Simulation summary

| Crystal | Symmetry | Theory | Remark | Result | experiment |
|---|---|---|---|---|---|
| ZnO | P63mc | DFT-PBEsol | doubtful | average electronic part of the relative permittivity 5.541; zero-frequency electronic refractive index (directional average) 2.354 | ZnO (wurtzite, P63mc): electronic permittivity 4 (averaged), refractive index 2.029 (300 K, one of two principal indices) |
| monoclinic MgZnCdSeTe2 | C2 | r²SCAN+D3(BJ) | - | average electronic part of the relative permittivity 6.391; zero-frequency electronic refractive index (directional average) 2.528 | - |
| Mg2SnGe2O8 | C2/m | r²SCAN+D3(BJ)-ATM | - | average electronic part of the relative permittivity 3.374; zero-frequency electronic refractive index (directional average) 1.837 | - |
| cubic ordered AgI0.25Cl0.75 | Pm-3m | DFT-PBEsol | - | average electronic part of the relative permittivity 6.024; zero-frequency electronic refractive index (directional average) 2.454; refractive index difference n_e − n_o 0.000 | - |